Computed values

## NaRhS2 [R-3m]
TASK results
calculated VBM–CBM gap: 1.5 eV

## SrNi2O4Br [P21/m]
r2SCAN results
mass density: 4.52 g/cm³
energy relative to the most stable decomposition products: -18 meV per atom
energy of cohesion: 4.57 eV atom⁻¹

## UFeSi2 [No. 11]
PBE results
average volume per atom: 16 Å³ per atom

## Pb2CuGe2O7 [No. 15]
r2SCAN results
energy relative to the most stable decomposition products: 57 meV per atom

## MgNi2O5 [P-1]
r²SCAN+U results
mass density: 4.68 g/cm³

## Fe2SiO6 [No. 136]
r²SCAN+U results
magnetic moment: 0.0 μ_B/atom

## BeGeF4 [No. 11]
HSE06+D3 results
average volume per atom: 14 Å³ per atom

## Ag3O [P-31m]
HSE06 results
calculated VBM–CBM gap: 0.0 eV

## RbPS3 [P212121]
HSEsol results
calculated minimum direct energy gap: 4.08 eV
mass density: 2.48 g/cm³
energy relative to the most stable decomposition products: 7 meV per atom

## K3NbO2(O2)2 [No. 111]
r2SCAN results
average volume per atom: 17 Å³ per atom

## PdTeS [No. 4]
HSE06 results
calculated minimum direct energy gap: 1.37 eV

## NiAlSi [No. 216]
r2SCAN results
mass density: 4.59 g/cm³
energy of cohesion: 4.83 eV atom⁻¹
DOS(E_F): 0.33 per eV per atom